Simulation summary

Compound; Case; Theory; Remark; Result
non-crystalline In–Ga–Zn oxide with [In]:[Ga]:[Zn] = 2:1:3; O atom (bonded to 1 Ga and 2 Zn at 1.90 to 1.92 Å), defect-free, melt-quenched sample 2; r2SCAN with semicore states; "such values missed their lab check; a learned potential made the glass"; nuclear quadrupole coupling constant C_Q of ¹⁷O 4.65 MHz
a-GaZnO (Ga:Zn = 1:2); "O atom (bonded to 2 Ga and 1 Zn; to 2 Ga and 2 Zn without the defect; 2.81 Å from the defect) at an O vacancy holding two H (charge 0; as two H on metals; the missing O was bonded to 1 Ga and 3 Zn; nearest metals Zn at 1.6 Å, Ga at 1.9 Å, Zn at 1.9 Å, Zn at 3.0 Å and Zn at 3.2 Å)"; HSE06 on r2SCAN geometries; "such values missed their lab check; a learned potential made the glass"; nuclear quadrupole coupling constant C_Q of ¹⁷O 4.93 MHz
non-crystalline In–Ga–Zn oxide with [In]:[Ga]:[Zn] = 4:1:1; O atom (bonded to 1 In, 2 Ga and 1 Zn at 1.87 to 2.23 Å), defect-free, melt-quenched sample 1; DFT (r2SCAN); "such values missed their lab check; a learned potential made the glass"; "nuclear quadrupole coupling constant C_Q of ¹⁷O 3.25 MHz; asymmetry ηQ of the quadrupole coupling tensor 0.75"
a-InGaZnO4 model prepared by cooling at 3 K/ps; "O atom (bonded to 1 In, 1 Ga and 2 Zn; 3.89 Å from the defect) at interstitial H (charge +1; as a hydroxyl; nearest metals In at 2.5 Å, In at 2.7 Å, In at 2.7 Å, Zn at 2.7 Å and Ga at 2.7 Å)"; HSE06 on r2SCAN geometries; "such values missed their lab check; a learned potential made the glass"; nuclear quadrupole coupling constant C_Q of ¹⁷O 3.24 MHz
amorphous In-Ga oxide (In:Ga = 2:1); "O atom (bonded to 4 In; 3.50 Å from the defect) at an O vacancy holding one H (charge -1; as H on metal; the missing O was bonded to 2 In and 1 Ga; nearest metals In at 1.8 Å, In at 2.2 Å, Ga at 2.9 Å, Ga at 3.2 Å and Ga at 3.2 Å)"; DFT (r2SCAN); "such values missed their lab check; a learned potential made the glass; it may ionize in a larger cell; metals trap two of the electrons, and in HSE06 such forms are almost never as stable as charge +1; the sign means little, as η is near 1"; "nuclear quadrupole coupling constant C_Q of ¹⁷O -1.45 MHz; asymmetry ηQ of the quadrupole coupling tensor 0.90"
a-InGaO (In:Ga = 3:1); O atom (bonded to 3 In and 1 Ga at 1.86 to 2.30 Å), defect-free, melt-quenched sample 2; LAK on r2SCAN geometries; "such values missed their lab check; a learned potential made the glass"; nuclear quadrupole coupling constant C_Q of ¹⁷O -1.77 MHz
amorphous In-Ga-Zn oxide (In:Ga:Zn = 3:1:1); "O atom (neighbours In at 2.18 Å (which has 5 O), In at 2.22 Å (5 O), In at 2.36 Å (6 O), In at 2.39 Å (5 O); 2.61 Å from the defect) at an O vacancy holding one H (charge +1; as H on metal; the missing O was bonded to 3 In and 1 Ga; nearest metals Ga at 2.0 Å, In at 2.3 Å, In at 2.4 Å, In at 2.5 Å and In at 2.9 Å)"; DFT (r2SCAN); "such values missed their lab check; a learned potential made the glass"; "nuclear quadrupole coupling constant C_Q of ¹⁷O 2.01 MHz; asymmetry ηQ of the quadrupole coupling tensor 0.20"
non-crystalline In–Ga–Zn oxide with [In]:[Ga]:[Zn] = 3:2:1; "O atom (neighbours Ga at 1.89 Å (which has 4 O), In at 2.10 Å (5 O), In at 2.13 Å (4 O); 2.52 Å from the defect) at interstitial H (charge -1; as H on metal; nearest metals Zn at 1.8 Å, In at 1.9 Å, Ga at 2.9 Å, Zn at 3.1 Å and In at 3.1 Å)"; HSE06 on r2SCAN geometries; "such values missed their lab check; a learned potential made the glass; usually not the lowest form at this charge"; "nuclear quadrupole coupling constant C_Q of ¹⁷O 6.10 MHz; asymmetry ηQ of the quadrupole coupling tensor 0.28"
a-InZnO (In:Zn = 5:1); "O atom (bonded to 4 In; 3.42 Å from the defect) at an O vacancy holding one H (charge -1; as H on metal; the missing O was bonded to 3 In; nearest metals In at 1.9 Å, In at 2.0 Å, In at 2.4 Å, In at 2.7 Å and Zn at 4.0 Å)"; LAK on r2SCAN geometries; "such values missed their lab check; a learned potential made the glass; the structure isn't a minimum in HSE06; it may ionize in a larger cell; metals trap two of the electrons, and in HSE06 such forms are almost never as stable as charge +1"; nuclear quadrupole coupling constant C_Q of ¹⁷O 1.14 MHz
non-crystalline In–Ga–Zn oxide with [In]:[Ga]:[Zn] = 3:1:2; "O atom (bonded to 4 In; 2.81 Å from the defect) at an O vacancy (charge +2; the missing O was bonded to 3 In and 1 Zn; nearest metals In at 2.4 Å, In at 2.5 Å, In at 2.6 Å, Zn at 2.8 Å and In at 3.5 Å)"; LAK on r2SCAN geometries; "such values missed their lab check; a learned potential made the glass"; nuclear quadrupole coupling constant C_Q of ¹⁷O 2.70 MHz
non-crystalline In–Ga–Zn oxide with [In]:[Ga]:[Zn] = 5:1:3; "O atom (of a hydroxyl; neighbours Ga at 1.96 Å (which has 4 O), In at 2.27 Å (6 O), In at 2.30 Å (6 O); H at 1.001 Å; 1.0 Å from the defect) at interstitial H (charge +1; as a hydroxyl; nearest metals Zn at 2.4 Å, In at 2.6 Å, Ga at 2.6 Å, In at 2.8 Å and In at 3.1 Å)"; DFT (r2SCAN); "such values missed their lab check; a learned potential made the glass"; "nuclear quadrupole coupling constant C_Q of ¹⁷O -4.85 MHz; asymmetry ηQ of the quadrupole coupling tensor 0.18"
a-Ga2O3; "O atom (bonded to 3 Ga; to 4 Ga without the defect; 2.45 Å from the defect) at an O vacancy holding one H (charge -1; as H on metal; the missing O was bonded to 4 Ga; nearest metals Ga at 1.2 Å, Ga at 1.5 Å, Ga at 3.2 Å, Ga at 3.4 Å and Ga at 3.4 Å)"; HSE06 on r2SCAN geometries; "such values missed their lab check; a learned potential made the glass; metals trap two of the electrons, and in HSE06 such forms are almost never as stable as charge +1"; nuclear quadrupole coupling constant C_Q of ¹⁷O 5.50 MHz
a-GaZnO (Ga:Zn = 1:1); O atom (bonded to 1 Ga and 3 Zn at 1.87 to 2.09 Å), defect-free, melt-quenched sample 1; r2SCAN with semicore states; "such values missed their lab check; a learned potential made the glass"; nuclear quadrupole coupling constant C_Q of ¹⁷O -3.64 MHz
non-crystalline In–Ga–Zn oxide with [In]:[Ga]:[Zn] = 2:2:1; O atom (bonded to 1 In and 2 Ga at 1.88 to 2.08 Å), defect-free, melt-quenched sample 7; LAK on r2SCAN geometries; "such values missed their lab check; a learned potential made the glass"; nuclear quadrupole coupling constant C_Q of ¹⁷O 2.99 MHz
a-InZnO (In:Zn = 1:1); "O atom (bonded to 3 In and 1 Zn; 2.61 Å from the defect) at an O vacancy holding one H (charge +1; as H on metal; the missing O was bonded to 4 In; nearest metals In at 2.1 Å, In at 2.2 Å, In at 2.8 Å, Zn at 3.2 Å and In at 3.2 Å)"; LAK on r2SCAN geometries; "such values missed their lab check; a learned potential made the glass; includes a lasting rearrangement of the glass"; nuclear quadrupole coupling constant C_Q of ¹⁷O 3.10 MHz
non-crystalline In–Ga–Zn oxide with [In]:[Ga]:[Zn] = 1:3:2; O atom (bonded to 2 Ga and 1 Zn at 1.84 to 1.97 Å), defect-free, melt-quenched sample 2; DFT (r2SCAN); "such values missed their lab check; a learned potential made the glass"; "nuclear quadrupole coupling constant C_Q of ¹⁷O 5.73 MHz; asymmetry ηQ of the quadrupole coupling tensor 0.36"